DFT results

| crystal | symmetry | system | theory | remark | dissociative adsorption barrier of gas-phase H2O (MLIP, on MLIP-relaxed structures) [eV] |
|---|---|---|---|---|---|
| ZrTi5N6 (131) | C2/m | - | PET-MAD, on structures that it relaxed and DFT didn't | on (131), with the saddle 0.36 eV below the gas | 0.00 |
| Nb2Cr2C3 (0001) | R-3m | - | PET-MAD, on structures that it relaxed and DFT didn't | on (0001), with the saddle 0.19 eV below the gas | 0.00 |
| CaIrO3 (calcium iridate) | Pnma | (010) surface | PET-MAD, on structures that it relaxed and DFT didn't | on the O side of (010), with the saddle 1.03 eV below the gas | 0.00 |
| YVO3 | Pnma | (121) surface | PET-MAD, on structures that it relaxed and DFT didn't | on (121), with the saddle 0.93 eV below the gas | 0.00 |